zinc-blende CdTe, uniaxial [111] strain of -3% | DFT-PBE | electron effective mass 0.07 m0 [measured: unstrained CdTe (zincblende, F-43m): electron mass = 0.096 m_e (298 K)]
hexagonal Au2PdSn in P-6m2, No. 187 | DFT-r2SCAN | DOS within ~0.2 eV of EF 0.447 states/eV per atom | average Fermi velocity 7.545 10⁵ m/s